Simulation summary

- NbMoMgC [P-3m1]: PET-OMAD-S (machine-learned potential) bulk modulus 124 GPa
- orthorhombic BaSrRu₂O₆ (barium strontium ruthenium oxide) [Imm2]: r2SCAN lattice constant a 5.619 Å, lattice constant b 7.933 Å, lattice constant c 5.656 Å, density 6.890 g/cm³, mean distance to the nearest neighbour 2.118 Å, shortest distance from Sr to its first shell of neighbours 2.559 Å
- tetragonal CaRhAs (calcium rhodium arsenide) [P4₂/mmc]: SevenNet-l3i5 (machine-learned potential) volume 26.8 Å³ per atom
- tetragonal CS₂ [P4₂/mnm]: PET-MAD-S 1.6+D3(BJ) (machine-learned potential) (remark: doubtful: it relaxed to a cell whose proportions differ from the given one's by over 8%) shear modulus (Hill average) 2.93 GPa, Young's modulus (Hill average) 7.22 GPa, elastic constant C11 7.45 GPa, elastic constant C12 2.66 GPa, elastic constant C13 3.25 GPa, elastic constant C33 7.33 GPa
- trigonal Sc₄Sb₂GeP [P3̄m1]: BEEF-vdW volume 22.7 Å³ per atom
- tetragonal intermetallic Fe₅Pt₄Ni [P4/mmm], uniaxial strain ε = +1.5% along [001]: r2SCAN net moment 1.77 μB per atom
- orthorhombic CdHg₄Se₃STe [C222₁], (010)-plane biaxial strain: +1%: r2SCAN longest distance from Te to its first shell of neighbours 2.817 Å, strain normal to the (010) plane -1.512 %
- tetragonal SnSi₅N₈ [I4̄], lattice fixed to that of GeSi₅N₈: PBEsol (remark: without LO-TO splitting) top optical phonon 1043 cm⁻¹
- tetragonal Rb₂Cd₂SbBi [P4mm]: PBEsol energy of formation -0.35 eV per atom
- tetragonal ZrNb₂N (zirconium niobium nitride) [P4/nmm]: r2SCAN volume 15.4 Å³ per atom
- PaRu2In [Fm-3m], +1.6% biaxial strain in the (001) plane: r2SCAN lowest optical phonon at the zone centre (negative if imaginary) 99.96 cm⁻¹
- rhombohedral Sn₂Ge₅Se₇ [R3̄m]: r2SCAN energy of formation -0.21 eV per atom
- monoclinic CaGa₄O₇ (calcium gallium oxide) [C2/c], shear strain of +3% between the [100] and [010] directions: r2SCAN mean distance to the nearest neighbour 1.872 Å, shortest distance from O to its first shell of neighbours 1.807 Å, longest distance from O to its first shell of neighbours 1.891 Å
- orthorhombic intermetallic Ti₂CuAl [Pmmm], under 8 GPa: r2SCAN density of states within about 0.2 eV of the Fermi level 0.738 states/eV per atom
- rhombohedral BaAu₄Sb₂ (barium gold antimonide) [R3̄m], lattice fixed to that of SrAu₄Sb₂: r2SCAN calculated band gap 0.00 eV
- Ta5WMo4 [P4/mmm]: MACE-MPA-0 (machine-learned potential) shear modulus (Hill average) 80.48 GPa, Young's modulus (Hill average) 220.1 GPa, elastic constant C11 469.1 GPa, elastic constant C12 180.0 GPa, elastic constant C13 180.9 GPa, elastic constant C33 469.2 GPa
- monoclinic Al₃GaO₄ (aluminum gallium oxide) [C2]: r2SCAN hole mass (harmonic mean over directions) 1.158 m_e, median energy of the optical transitions 7.452 eV
- orthorhombic intermetallic Zr₄In₂AlGa [Cmmm], (001)-plane biaxial strain: -2%: PBEsol volume 19.5 Å³ per atom
- Zr3GeO8 [I-42m], +0.8% uniaxial strain along [001]: LDA calculated band gap 3.98 eV
- triclinic ZnIn₃AsTe₄ [P1]: AK13 hole mass (harmonic mean over directions) 0.335 m_e
- tetragonal intermetallic Ta₂Au₃ [I4/mmm], uniaxial strain ε = +1% along [100]: vdW-DF3-opt1 calculated band gap 0.00 eV
- FePt4Ni4 [I4/mmm]: PET-OMat-S (machine-learned potential) volume 13.2 Å³ per atom
- tetragonal W₃MoO₁₂ (tungsten molybdenum oxide) [I4mm]: HSE06 onset of strong absorption (10 per μm) 2.619 eV, reflectance at 589 nm 20.70 %, refractive index at 589 nm 2.669, refractive index at 193 nm 1.513, extinction coefficient at 193 nm 1.809
- orthorhombic Ga₅InP₄Sb₂ [Pmm2]: r2SCAN+D3(BJ) calculated band gap 0.70 eV